{"formula": "Cu2LaAs2O4Se2", "sg": "C2/m", "xc": "DFT (r2SCAN)", "spectral position of the reflectivity minimum [nm]": 520, "reflectance at the dip [%]": 23}
{"formula": "Sr5Si6", "sg": "Cmmm", "xc": "DFT (r2SCAN)", "spectral position of the reflectivity minimum [nm]": 730, "reflectance at the dip [%]": 26}
{"formula": "IrCr2FeO8", "sg": "Cmmm", "xc": "r2SCAN+U", "spectral position of the reflectivity minimum [nm]": 550, "reflectance at the dip [%]": 19}
{"formula": "Sr2Pt2Zn3", "sg": "C2/m", "xc": "DFT (r2SCAN)", "spectral position of the reflectivity minimum [nm]": 420, "reflectance at the dip [%]": 38}
{"formula": "Ir2RuTi", "sg": "P4/mmm", "xc": "DFT (r2SCAN)", "spectral position of the reflectivity minimum [nm]": 720, "reflectance at the dip [%]": 52}
{"formula": "La3Pd4Ge4", "sg": "Immm", "xc": "DFT (r2SCAN)", "spectral position of the reflectivity minimum [nm]": 420, "reflectance at the dip [%]": 36}
{"formula": "Zr5Sn3Te", "sg": "P63/mcm", "xc": "DFT (r2SCAN)", "spectral position of the reflectivity minimum [nm]": 540, "reflectance at the dip [%]": 42}
{"formula": "Al4Pt3PdBa2", "sg": "P-4m2", "xc": "DFT (r2SCAN)", "spectral position of the reflectivity minimum [nm]": 400, "reflectance at the dip [%]": 29}